Calculated properties

formula & space group & case & theory & remark & result \\
\hline
CaMoO6Sr2 & P21/c & Li substitutional on Sr & r2SCAN with HSE06 band edges & - & zero-phonon line for electron capture in charge state 0 2.49 eV; relaxation energy for electron capture in charge state 0 1.42 eV; ⟨ħω⟩ (e⁻ capture, initial q = 0) 53 meV; S (Huang–Rhys, lower bound) for e⁻ capture at q = 0 26.6; classical electron capture barrier ΔEb (initial charge 0) 0.20 eV; vertical emission energy for radiative electron capture by the 0 state 1.08 eV \\
As3Be2PSi2 & C2 & C substitutional on As, crystallographic site 4c, frac. coords. [0.25, 0.26, 0.77] & DD-RSH-CAM & - & charge-state transition level (1-/0) referenced to the VBM 0.05 eV; charge-state transition level (1-/0) under the CBM 1.60 eV \\
chalcopyrite AgGaS2 & - & Eu substitutional on Ag & r2SCAN with HSE06 band edges & further charges may be stable & number of singly occupied orbitals in the +1 charge state 7 \\
cristobalite-type AsBO4 & - & O interstitial & r2SCAN with HSE06 band edges & - & E_ZPL (hole capture, initial charge -1) 3.87 eV; Franck–Condon shift for hole capture at charge -1 2.08 eV; free-to-bound emission peak (radiative hole capture, initial q = -1) 1.79 eV; emission linewidth at 300 K for hole capture by the -1 charge state 0.88 eV \\
NaFe(SO4)F·2H2O & P21/m & (100) surface, ending in 2 H over Na & r2SCAN+U & - & tensile surface stress τ averaged over in-plane directions 0.0 N/m \\
O6Si2Ti & C2/c & Al substitutional on Si, optimal growth conditions for forming the defect & r2SCAN with HSE06 band edges & further charges may be stable & formation energy with the Fermi level at midgap 1.00 eV \\
chalcopyrite ZnGeAs2 & I-42d & Tm on Zn's site, in the growth that favours it most & r2SCAN with HSE06 band edges & further charges may be stable & formation energy with the Fermi level at midgap 2.32 eV \\
B2Mg2O5 & P-1 & vacant O site, Wyckoff 2i, x = 0.06, y = 0.86, z = 0.3, growth conditions giving the defect its lowest formation energy & r2SCAN with HSE06 band edges & - & formation energy E_f of the defect with charge +2 for a Fermi level at the top of the valence band -4.27 eV; formation energy E_f of the defect with charge +1 for a Fermi level at the top of the valence band -0.75 eV; formation energy E_f of the defect with charge 0 for a Fermi level at the top of the valence band 1.77 eV; formation energy E_f of the defect with charge -1 for a Fermi level at the top of the valence band 7.58 eV; formation energy E_f of the defect with charge -2 for a Fermi level at the top of the valence band 13.80 eV \\